Simulation summary

indium-doped 4H-SiC (P6_3mc) with [In_Si] = 3.8×10²⁰ cm⁻³ (0.781% of that sublattice), periodic array of neutral dopants, site beside 4 C (hexagonal), at the undoped r2SCAN lattice, site symmetry 3m, no spin-orbit coupling by TASK on r²SCAN geometries (remark: not checked against measurements; another form is close in energy, and other methods may prefer it; its carriers are neither clearly free nor bound) => magnetic moment per dopant 0.34 μB, magnetic moment on In 0.02 μB, magnetic moment on In's neighbors 0.09 μB